First-principles data

[r2SCAN+rVV10] perovskite-type SrTiO₃/SrHfO₃ superlattice with (001) interfaces, 3 then 1 cation planes per repeat, zero-stress cell, Pc (No. 7) (remark: not checked against measurements; its symmetry isn't settled): average Sr bond length = 2.734 angstrom, smallest nearest-neighbor distance around Sr = 2.524 angstrom, effective number of nearest neighbors around Sr = 10.8, maximum strontium offset with respect to its site in the ideal structure = 0.17 angstrom, average Ti bond length = 1.949 angstrom, smallest nearest-neighbor distance around Ti = 1.886 angstrom
[r2SCAN+rVV10] SrZrO₃ (perovskite, 8 f.u.) with 1 La-for-Sr and 1 Li-for-Sr substitutions, unstressed, most stable arrangement identified, Pm space group (remark: not checked against measurements): average Sr bond length = 2.643 angstrom, smallest nearest-neighbor distance around Sr = 2.462 angstrom, effective number of nearest neighbors around Sr = 7.6, maximum strontium offset with respect to its site in the ideal structure = 0.28 angstrom, average La bond length = 2.556 angstrom, smallest nearest-neighbor distance around La = 2.420 angstrom